HfZrAl$_{5}$Si in Pmm2, No. 25 | r2SCAN meta-GGA | magnetic moment 0.0 μB per atom
Mg$_{3}$Nb$_{2}$O$_{8}$ in P2/c, No. 13 | PBE0 | magnetic moment 0.0 μB per atom